Calculated properties

When bis(tert-butylimido)bis(dimethylamido)molybdenum adsorbed on a full inhibitor layer of (dimethylamino)trimethylsilane (bound by SiMe3(NMe2) → SiC5H14N* + ½ H2; 2.0 per nm²), less one molecule per cell, on W(110) (clean surface) (1.48 nm² cell) is calculated with optB88-vdW//r²SCAN+rVV10 (remark: not checked against measurements; the inhibitors move aside, over an unknown barrier), the adsorption energy of the intact molecule, negative when bound is -3.05 eV.
When interstitial Ru in monoclinic HfO2 (space group P21/c) (charge +3, spin 1/2, about Ci symmetry, nucleus: Hf with 7 O at 2.03 to 2.28 Å and 1 Ru at 2.58 Å, 2.58 Å from the atom with the most spin, mean of 2 alike) is calculated with DD-PBE0 on HSE06 geometries, the N↑ − N↓ in the atom's Voronoi cell is -0.004 electrons.
We ran harmonic transition-state theory on RPBE//rev-vdW-DF2 on the dissociation step C2_ads → 2 C_ads on Ru(10-11) and found that its decadic logarithm of the forward rate coefficient in s⁻¹ at 200 °C is 6.5, its decadic logarithm of the forward rate coefficient in s⁻¹ at 300 °C is 7.7, its decadic logarithm of the forward rate coefficient in s⁻¹ at 400 °C is 8.5 and its log10 of the reverse rate constant in s⁻¹ at 300 °C, per site at unit coverages is -5.4.
When gaseous BBr (name: boron monobromide) is calculated with r²SCAN-D4//ωB97X-D3(BJ) (remark: this method's mean absolute error is over its lab check's limit), the IP_vert is 9.54 eV.